First-principles data

When an ordered monolayer of the phosphonic acid C11H25O3P (R-PO(OH)2 → RPO3H* + ½ H2, R = undecyl) on clean Ni(111) (coverage 3.85 molecules nm⁻², 1 per surface cell) is calculated with optB88-vdW on rev-vdW-DF2 geometries (remark: not checked against measurements; uncertain by about 0.2 μB), the change in the ferromagnetic slab's spin magnetic moment on monolayer formation is 0.2 μB per molecule.